Computed values

Within HISS, a (100) slab of orthorhombic HfSnGe2O8 in Imm2, orthorhombic (slab thickness = 9.8 Å) is found to have an E_vac − E_VBM of 8.84 eV.

Within r²SCAN, a (100) slab of orthorhombic GaAl4AsSb4 in Imm2, orthorhombic (slab thickness = 8.6 Å) is found to have an E_vac − E_VBM of 5.16 eV.

Within HSE06, a (010) slab of orthorhombic MgCdHgS3 in Imm2, orthorhombic (slab thickness = 8.2 Å) is found to have an E_vac − E_VBM of 6.44 eV.

Selenium replacing oxygen in a sheet of Ge2O3 (sublattice concentration 1/18) was studied in PBEsol (remark: doubtful), where its E_vac − E_VBM equals 5.70 eV.